Computed values

## Mo (Im$\bar{3}$m, cubic), brittle cleavage on a (100) plane containing an interstitial hydrogen layer, H areal density 5.03 nm⁻², i.e. 1 per 2 in-plane primitive cells, uncharged cell, interlayer spacing 1.58 Å at the cut
DFT (r2SCAN) results
remark: r2SCAN probably overstates the clean faces' magnetism
largest atomic magnetic moment (at a rigid opening of 2.2 Å): 0.53 μB
largest atomic magnetic moment (rigidly separated, far apart): 0.52 μB

## the reaction Mo(PF3)6* → Mo(PF3)5* + PF3* on Si-terminated tetragonal MoSi2(112) precovered with 1.8 PF3 per nm², 1.65 nm² cell
harmonic transition-state theory on rev-vdW-DF2 results
remark: this method missed its lab check on clean surfaces' barriers; the layer rearranges into a lower form than its reference; counts from the reactant's rearranged layer; may be too fast, as any rise to the separated fragments isn't counted
log10 of the forward rate constant in s⁻¹ (200 °C): 0.2
log10 of the forward rate constant in s⁻¹ (300 °C): 2.4
log10 of the forward rate constant in s⁻¹ (400 °C): 4.0